Computed values

GGA-PBEsol predicts that YK$_2$Te$_2$F (Cmmm) has an atomic volume of 30.4 Å3/atom.